DFT results

At the r2SCAN+rVV10 level, AuSn2Sb2 (Pbam, No. 55) shows an average Bader volume per Au atom of 24.4 Å^3, an average Bader volume per Sn atom of 24.9 Å^3 and an average Bader volume per Sb atom of 28.0 Å^3. At the r2SCAN+rVV10 level, C18H8CuF4N2O4 (P-1, No. 2) shows an opposite-spin valence band edge below the VBM of 0.27 eV and a CBM offset between the two spin channels of 0.50 eV. At the r2SCAN+rVV10 level, AgGa2Te4 (P-42m, No. 111) shows a N(E_F) including spin-orbit coupling of 0.42 per eV per atom. According to HSE06, NaPbO(AsO4) (C2/c, No. 15) has a calculated smallest direct gap of 2.90 eV, a bandgap calculated with spin–orbit coupling (SOC) of 2.82 eV and a calculated minimum direct band gap with spin-orbit coupling of 2.92 eV. At the r2SCAN+U level, InVSbO6 (C2/c) shows an elastic stiffness C46 of 4.6 GPa. At the r2SCAN level, HfCoNiAl (F-43m) shows a Hf-5d N(E_F) per eV per Hf atom of 0.31, a Co-3d N(E_F) per eV per Co atom of 0.11, a Ni-3d N(E_F) per eV per Ni atom of 0.17 and an Al-3p N(E_F) per eV per Al atom of 0.14. According to r2SCAN, CrNi8Ir2 (C2/m) has an unsigned on-site spin magnetic moment (Cr, w/ SOC) of 2.66 Bohr magnetons, an unsigned on-site spin magnetic moment (Ir, w/ SOC) of 0.43 Bohr magnetons and a net μ_spin (SOC) of 1.62 μB per formula unit. According to r2SCAN, TaIr (P21/m) has an imaginary part of the dielectric constant due to interband transitions at 0.5 eV of 27, an imaginary part of the dielectric constant due to interband transitions at 0.75 eV of 26, an imaginary part of the dielectric constant due to interband transitions at 1 eV of 23, an imaginary part of the dielectric constant due to interband transitions at 1.25 eV of 22, an imaginary part of the dielectric constant due to interband transitions at 1.5 eV of 24 and an imaginary part of the dielectric constant due to interband transitions at 2 eV of 22. According to r2SCAN, La4Ni2InB6 (R-3m, No. 166) has a mean net atomic charge of La from Bader analysis of 1.16 e, a mean net atomic charge of Ni from Bader analysis of -0.24 e, a mean net atomic charge of In from Bader analysis of -1.39 e and a mean net atomic charge of B from Bader analysis of -0.46 e. According to r2SCAN, MgZrPd4Zn2 (P4/mmm) has a Zr 4d electron count per atom (filled states) of 3.1, a Zr 4d-band center vs. E_F (occupied states) of -3.02 eV, a Pd 4d electron count per atom (filled states) of 9.4, a Pd 4d-band center vs. E_F (occupied states) of -3.55 eV, a Zn 3d electron count per atom (filled states) of 10 and a Zn 3d-band center vs. E_F (occupied states) of -7.42 eV. At the r2SCAN shifted to the HSE06 gap level, WMn2P12 (C2/c, No. 15) shows a refractive index at 49° from [001] at a wavelength of 589 nm of 4.59, a RI at 589 nm (along b) of 4.82 and a principal refractive index at 589 nm (23° from a) of 4.91. According to r2SCAN, La2PtZn3Ga4 (P-4m2) has a Zn 3d electron count per atom (filled states) of 9.9, a Zn 3d-band center vs. E_F (occupied states) of -7.55 eV, a Ga 4s electron count per atom (filled states) of 1.3, a Ga 4s-band center vs. E_F (occupied states) of -6.49 eV, a Ga 4p electron count per atom (filled states) of 2.6 and a Ga 4p-band center vs. E_F (occupied states) of -2.75 eV.